Computed values

Ni vacancy on Ni/Si-terminated δ-Ni2Si(001), ideal bulk truncation, energetically most favorable termination by r2SCAN (remark: not checked against measurements; a lower form of the defect may exist; this ideal face wouldn't be stable in equilibrium) -> effective formation energy at 300 °C relative to the stoichiometric bulk crystal 0.45 eV
Al3Hf [I4/mmm], Al vacancy, D022 structure by r2SCAN (remark: this method missed its lab check on diffusion in compounds) -> effective defect formation energy in the stoichiometric compound at 300 °C 2.15 eV
Mo adatom on Si-terminated A15 Mo3Si(210), ideal bulk truncation, energetically most favorable termination by PBEsol (remark: not checked against measurements; this ideal face wouldn't be stable in equilibrium) -> effective formation energy at 300 °C relative to the stoichiometric bulk crystal 0.51 eV
Al surface vacancy on Al4Ca(112) (I4/mmm, Al-terminated), ideal bulk truncation, energetically most favorable termination by RPBE (remark: not checked against measurements) -> effective formation energy at 300 °C relative to the stoichiometric bulk crystal 0.79 eV
Al3Cu2 [P-3m1, trigonal], V_Cu–V_Al complex by RPBE (remark: the same calculation in r2SCAN missed its lab check on diffusion in compounds; its lowest form is 2 × Cu vacancy plus Cu on Al's site) -> effective defect formation energy in the stoichiometric compound at 300 °C 0.27 eV
adsorbed Ta atom on Si/Ta-terminated Ta2Si(101) (CuAl2 type), ideal bulk truncation, energetically most favorable termination by r2SCAN (remark: not checked against measurements; its lowest form is Ta on Si's site plus Si adatom; this ideal face wouldn't be stable in equilibrium) -> effective formation energy at 300 °C relative to the stoichiometric bulk crystal 0.31 eV
YAl2 [Fd-3m, cubic], V_Al–V_Y complex by PBEsol (remark: the same calculation in r2SCAN missed its lab check on diffusion in compounds) -> effective defect formation energy in the stoichiometric compound at 300 °C 3.31 eV
Co vacancy on Si-terminated fluorite CoSi2(111), ideal bulk truncation, energetically most favorable termination by PBEsol (remark: not checked against measurements; this ideal face wouldn't be stable in equilibrium) -> effective formation energy at 300 °C relative to the stoichiometric bulk crystal 0.15 eV